DFT results

zinc-blende InAs in F-43m, -2% uniaxial strain along [001] by r2SCAN meta-GGA -> strain energy Es 1.749 meV atom⁻¹, uniaxial stress (tension positive) -0.961 GPa
SnPSe3 in P21/c, -3% uniaxial strain along [100] by PET-MAD-S 1.6 (machine-learned potential) -> strain energy Es 3.563 meV atom⁻¹, uniaxial stress (tension positive) -1.424 GPa
GeTiO4 in F-43m, -3% biaxial strain in the (001) plane by r2SCAN meta-GGA -> strain energy Es 9.962 meV atom⁻¹, mean in-plane stress σ∥ (positive = tensile) -2.217 GPa
ZrTi4N5 in R-3m, +1.6% biaxial strain in the (0001) plane, other dimensions held by MACE-MPA-0 (machine-learned potential) -> strain energy Es 9.156 meV atom⁻¹, mean in-plane stress σ∥ (positive = tensile) 8.781 GPa
ordered Mg0.5Zn0.5O in R-3m, +1.5% uniaxial strain along [11-20] by PET-OMat-S (machine-learned potential) -> strain energy Es 1.434 meV atom⁻¹, uniaxial stress (tension positive) 3.085 GPa
InGa3SeS3 in P3m1, -3% uniaxial strain along [0001] by optB88-vdW -> strain energy Es 3.085 meV atom⁻¹, uniaxial stress (tension positive) -1.420 GPa
HfVB2 in Pmn21, +2.25% shear strain between [001] and [010] by PET-OMAD-S (machine-learned potential) -> strain energy Es 2.914 meV atom⁻¹, tangential stress 3.871 GPa
CoNiSi4 in R-3m, +1.5% uniaxial strain along [11-20], other dimensions held by GFN1-xTB (tight binding) -> strain energy Es 1.817 meV atom⁻¹, uniaxial stress (tension positive) 2.568 GPa
Fe2CoNi in P4/mmm, +4.5% shear strain between [001] and [100] by EAM (force field) -> strain energy Es 8.471 meV atom⁻¹, tangential stress 5.248 GPa
TiSn3S7Te in R3m, +0.75% biaxial strain in the (0001) plane by DFT (PBE) -> strain energy Es 0.478 meV atom⁻¹, mean in-plane stress σ∥ (positive = tensile) 0.478 GPa
Li8PbO6 in R-3, -0.8% uniaxial strain along [0001] by DFT (PBEsol) -> strain energy Es 0.346 meV atom⁻¹, uniaxial stress (tension positive) -1.148 GPa
ordered Mg0.5Zn0.5F2 in Cmmm, +4.5% shear strain between [010] and [001] by SevenNet-l3i5 (machine-learned potential) -> strain energy Es 3.139 meV atom⁻¹, tangential stress 1.900 GPa